Calculated properties

Within HSE03, In4PAs3 (space group Cm) is found to have a theoretical smallest direct gap of 0.225 eV.